First-principles data

## the reaction SiH2N(C(CH3)(NCH3))(CH3)* → Me-amd* + SiH2* on Ru(10-11), Me-amd: N,N'-dimethylacetamidinate
rev-vdW-DF2 results
remark: not checked against measurements
reaction energy (each species adsorbed separately): -0.55 eV

## V3B4 (space group Immm), r2SCAN structure, axes a < b < c
r2SCAN results
mean Fermi velocity: 4.71 ×10⁵ m/s

## gas-phase negative ion formation via e⁻ + GeS2 → GeS⁻ + S
PBE0-D3(BJ)//ωB97X-D3(BJ) results
remark: not checked against measurements
thermochemical threshold energy at 0 K: 2.08 eV

## MoO2F2 + SiHCl3 → MoO2(SiCl3)F + HF (silylation, gas phase)
r²SCAN-D4//ωB97X-D3(BJ) results
remark: not checked against measurements; a species has a lower, rearranged form
reaction enthalpy at 298 K: 131.8 kJ/mol

## interstitial H near the interface of monoclinic HfO2(001) on amorphous SiO2, 1.6 Å into the amorphous SiO2 from interface 1, bonded to 1 O at charge +1, bonded to 1 Si at charge -1
HSE06 results
remark: one site in one model; includes a wider rearrangement of the stack; this method missed its lab check; includes rebonding
mass-weighted displacement ΔQ between the charge states (+1/-1): 10.0 amu^½ Å

## gaseous Fe(thd)3, from the crystal with space group C2/c, 4 formula units per primitive cell, hypothetical packing copied from the Sc analogue, an ordered model of a disordered crystal
r²SCAN on geometries relaxed in each spin results
energy of the S = 1/2 state relative to the S = 5/2 state: 20 kJ/mol
energy of the S = 3/2 state relative to the S = 5/2 state: 61 kJ/mol

## the aqueous cleavage of the Si-Ge bond of SiH2(GeH3)-GeH3 (a cluster model of SiGe) by water (helped by ethylenediamine), 3 further explicit waters, etchant at 1 mol/L, associative path
ωB97M-V/C-PCM//B3LYP-D4 results
remark: this method missed its lab check
Gibbs energy of the reactant complex relative to the separated reactants (25 °C): 34.6 kJ/mol
Gibbs energy of the first transition state relative to the separated reactants (Si-O forms, 25 °C): 68.8 kJ/mol
Gibbs energy of the first intermediate relative to the separated reactants (adduct, 25 °C): 46.2 kJ/mol
Gibbs energy of the second intermediate relative to the separated reactants (with the bond broken and a new group on the center, 25 °C): 42.1 kJ/mol
Gibbs energy of the third transition state relative to the separated reactants (H transfer, 25 °C): 46.9 kJ/mol
Gibbs energy of the product complex relative to the separated reactants (25 °C): -24.0 kJ/mol

## Nb2N (space group P-31m), hydrogen trapped by the nitrogen vacancy, most stable of the nonequivalent N vacancy sites, H neighboring 6 Nb
r2SCAN results
shortest H-Nb distance: 2.17 Å
distance of H from the nearest ideal N site (a vacated one): 0.00 Å

## amorphous W2C with one W atom replaced by Cu, site-averaged
RPBE on r²SCAN geometries results
remark: not checked against measurements; a learned potential made the glass
substitution energy (against bulk Cu and bulk W): 0.65 eV

## the reaction CH3CH2OH* + O* → CH3CH2O* + OH* on W(110)
harmonic transition-state theory on r²SCAN+rVV10//rev-vdW-DF2 results
remark: the same calculation in rev-vdW-DF2 missed its lab check on barriers; a lower minimum lies just before the saddle
log10 of the forward rate constant in s⁻¹ (200 °C, per site at unit coverages): 10.7
log10 of the forward rate constant in s⁻¹ (300 °C, per site at unit coverages): 10.9
log10 of the forward rate constant in s⁻¹ (400 °C, per site at unit coverages): 11.1

## fluorine-terminated rutile SnO2(110) at 9.3 F nm⁻², reaction Sn(CH3)2* + 2 F* → Sn vacancy + SnF2(CH3)2(g) at a top Sn atom (originally bonded to 5 O and 1 F), 1.29 nm² slab cell
r²SCAN+rVV10 results
remark: not checked against measurements; a state may be metastable; sensitive to the slab's thickness
desorption energy of the etch product: 2.93 eV

## HfZrO4 (space group Pc), Cu on Hf's site, an ordered alloy, in its lowest form at each charge
HSE06 results
remark: the supercell may bias an open shell's anisotropy; not checked against measurements
change in formation energy at a hydrostatic volume change of -1.5% (charge -2, Fermi level at the valence band top): 28 meV
change in formation energy at a hydrostatic volume change of +1.5% (charge -2, Fermi level at the valence band top): -30 meV
change in formation energy at -2% biaxial strain in the (001) plane (charge -2, Fermi level at the valence band top): -111 meV
change in formation energy at +2% biaxial strain in the (001) plane (charge -2, Fermi level at the valence band top): 20 meV
change in formation energy at -1% strain under uniaxial stress along [100] (charge -2, Fermi level at the valence band top): -39 meV
change in formation energy at +1% strain under uniaxial stress along [100] (charge -2, Fermi level at the valence band top): 30 meV